[r2SCAN+rVV10] freestanding (111)-oriented monoclinic ZrO₂ (P21/c) thin film with a thickness of 5 cation layers, both in-plane lattice parameters strained by +1.5%, bare faces (remark: not checked against measurements): longitudinal in-plane stress along the cell's 7.44 Å side in an equally strained bulk crystal (tension taken as positive) = 5.31 GPa, transverse in-plane stress in an equally strained bulk crystal (⊥ to the cell's 7.44 Å side, tension taken as positive) = 3.48 GPa, σ12 magnitude for bulk material strained to match the film (axis 1 along the 7.44 Å cell edge, axis 2 in-plane) = 0.69 GPa, surface stress along the 7.44 Å cell edge (tensile positive) = 3.99 N/m, surface stress in the in-plane direction orthogonal to the 7.44 Å edge of the surface cell (positive values tensile) = 2.07 N/m, magnitude of the surface shear stress along the 7.44 Å cell edge = 0.99 N/m